Simulation summary

OH-terminated MgO(111) (initial bridging hydroxyl density 13.1 nm⁻²) with 3.3 OH/nm² exchanged for F (A = 0.92 nm² per surface cell) was studied in r2SCAN+rVV10, where its mean Bader charge per added fluorine atom bonded to 3 Mg equals -0.92 e and its mean F-Mg bond length for added F bonded to 3 Mg equals 1.989 Å. Within r2SCAN+rVV10, fluorinated anatase TiO2(101) slab with 5.2 terminal F nm⁻² and 5.2 bridging F nm⁻², in which 2.6 O nm⁻² have been exchanged, each for 2 F (A = 1.16 nm² per surface cell) (remark: a rebuilt layer, which a real surface needn't reach) is found to have a mean QTAIM charge of added fluorine bonded to 2 neighbouring Ti, with at least one such neighbour more than 0.6 Å above it of -0.71 e and a mean F–Ti bond distance for added F coordinated to 2 Ti and lying more than 0.6 Å below at least one of them of 1.989 Å. initially bare diamond(100), with symmetric dimers (2×1), after adsorbing 11.9 HF per nm² (1.01 nm² cell) was studied in r2SCAN+rVV10 (remark: r2SCAN+rVV10's magnetism here may be an artefact), where its mean Bader charge per added fluorine atom bonded to 1 C equals -0.68 e and its mean F-C bond length for added F bonded to 1 C equals 1.386 Å. Within r2SCAN+rVV10, initially clean Nb(110) after adsorption of 9.8 Br atoms per nm² (A = 0.92 nm² per surface cell) is found to have a mean Bader charge per added bromine atom bonded to 3 Nb of -0.59 e and a mean Br-Nb bond length for added Br bonded to 3 Nb of 2.687 Å. hydroxylated α-Al2O3(1-102), with 4.1 terminal OH and 4.1 bridging OH per nm², after adsorbing 6.6 HF per nm² (A = 1.22 nm² per surface cell) was studied in r2SCAN+rVV10 (remark: a rebuilt layer, which a real surface needn't reach; the starting surface has a lower form), where its mean Bader charge per added fluorine atom bonded to 1 Al equals -0.87 e and its mean F-Al bond length for added F bonded to 1 Al equals 1.751 Å. 4H-SiC(0001) with each top Si singly capped by H, 12.2 H per nm² of which are replaced by Cl (A = 0.98 nm² per surface cell) was studied in r2SCAN+rVV10 (remark: a rebuilt layer, which a real surface needn't reach; on the hexagonally stacked one of this polytype's two terraces), where its mean Bader charge per added chlorine atom bonded to 1 Si equals -0.77 e and its mean Cl-Si bond length for added Cl bonded to 1 Si equals 2.023 Å. Within r2SCAN+rVV10, initially bare bixbyite Y2O3(111), after replacing 6.2 O per nm² by 2 Br each (1.94 nm² cell) (remark: a rebuilt layer, which a real surface needn't reach) is found to have a mean Bader charge per added bromine atom bonded to 3 Y of -0.70 e and a mean Br-Y bond length for added Br bonded to 3 Y of 2.911 Å. GaN(10-10) with NH2 singly capping each uppermost Ga and H singly capping each uppermost N, at an adsorbed HCl loading of 8.1 per nm² (A = 0.99 nm² per surface cell) was studied in r2SCAN+rVV10, where its mean Bader charge (added Cl held by hydrogen bonds alone) equals -0.78 e. Within r2SCAN+rVV10, tetragonal SrTiO3(001) with a TiO2 top layer, initially bare, after 0.8 HF per nm² are adsorbed (A = 1.21 nm² per surface cell) is found to have a mean Bader charge per added fluorine atom bonded to 1 Ti of -0.64 e and a mean F-Ti bond length for added F bonded to 1 Ti of 1.776 Å. Within r2SCAN+rVV10, the initially bare hexagonal La2O3(0001) surface with 2 F in place of each of 3.3 O per nm² (A = 1.20 nm² per surface cell) (remark: a rebuilt layer, which a real surface needn't reach) is found to have a mean Bader charge per added fluorine atom bonded to 3 La of -0.84 e and a mean F-La bond length for added F bonded to 3 La of 2.537 Å. Within r2SCAN+rVV10, Ge(100) slab with I surface coverage of 4.7 atoms per square nanometre, built from the bare p(2×2) surface with buckled dimers (A = 1.28 nm² per surface cell) is found to have a mean Bader charge per added iodine atom bonded to 1 Ge of -0.30 e and a mean I-Ge bond length for added I bonded to 1 Ge of 2.526 Å. Within r2SCAN+rVV10, initially bare Rh(111), after adsorbing 4.0 N per nm² (0.75 nm² cell) (remark: its electronic state is in doubt; r2SCAN+rVV10's magnetism here may be an artefact) is found to have a mean Bader charge (added N bonded to 3 Rh, in an hcp hollow) of -0.69 e and a mean N-Rh bond length (added N bonded to 3 Rh, in an hcp hollow) of 1.886 Å. α-quartz SiO2(10-10) with 7.6 vicinal silanols per nm², after replacing 0.8 OH per nm² by Cl (A = 1.31 nm² per surface cell) was studied in r2SCAN+rVV10, where its mean Bader charge per added chlorine atom bonded to 1 Si equals -0.77 e and its mean Cl-Si bond length for added Cl bonded to 1 Si equals 2.055 Å. the otherwise clean (10-10) surface of β-Si3N4 at an adsorbed HBr coverage of 1.5 nm⁻² (A = 1.32 nm² per surface cell) was studied in r2SCAN+rVV10 (remark: a rebuilt layer, which a real surface needn't reach), where its mean Bader charge per added bromine atom bonded to 1 Si equals -0.73 e and its mean Br-Si bond length for added Br bonded to 1 Si equals 2.208 Å.